{"compound": "TiN(100) (clean surface)", "system": "surface Ti atom (bonded to 5 N, and to N of the adsorbate; 0.1 Å below the adsorbate-free surface's top heavy atom) beside intact adsorbed HNEtMe, areal coverage of 0.86 per square nanometer", "method": "r²SCAN ΔSCF on r²SCAN+rVV10 geometries", "remark": "its lab check passed, but had no case like this; its calibration, in a metal, may not carry over", "Ti 2p3/2 core-level binding energy (CLBE, Fermi-level reference, aligned to one measured peak) [eV]": 454.89}
{"compound": "hydroxylated anatase TiO2(001), with 4.7 terminal OH per nm²", "system": "Ti atom (bonded to 4 Cl, and to O of the surface) of intact adsorbed TiCl4, coverage 0.78 per nm²", "method": "r²SCAN ΔSCF on r²SCAN+rVV10 geometries", "remark": "its lab check passed, but had no case like this; the real surface's full reconstruction is left out; its calibration, in a metal, may not carry over; a bond of the surface opens; less sure, as electrons probably drifted into a level that the hole pulls down; less sure for a transition metal in a compound", "binding energy Eb of the titanium 2p3/2 level with respect to the vacuum level of the surface without adsorbates (calibrated to one measured line) [eV]": 463.62}